Computed values

CrSi₂ (space group Fddd), +1.12% shear strain between [010] and [100]; HSE06; average nearest-neighbor distance 2.441 Å; shortest Cr nearest-neighbour distance 2.441 Å; maximum first-shell Cr–neighbour separation r_max 2.517 Å